Ir3Si (P4/mmm) by LDA → volume 13 Å3/atom
SnCdPb2Se4 (R3m) by r²SCAN → volume 27 Å3/atom